First-principles data

Si(111), with one F on each top Si atom, etch step (*Si)3Si• + CHF3(g) → (*Si)3SiF + CHF2(g) (the dangling bond taking F from CHF3), 1.15 nm² cell; HSE06-D3(BJ)//r2SCAN+rVV10 (remark: not checked against measurements); E_ads before reaction (negative = bound): -0.17 eV; energy of reaction between the separated reactants and the separated products: -0.12 eV; reaction energy to the adsorbed products, referenced to the separated reactants, excluding desorption: -0.23 eV; ΔE_des of the gaseous product: 0.11 eV